Simulation summary

TiCo4Pt (F-43m, no. 216)
functional: DFT (r2SCAN)
calculated band gap with spin-orbit coupling: 0.00 eV

AcAuGa6 (P4/mmm, no. 123)
functional: DFT (r2SCAN)
nearest neighbours (Ga–Ga): 2.48 Å
nearest neighbours (Au–Ga): 2.65 Å
nearest neighbours (Ac–Ga): 3.42 Å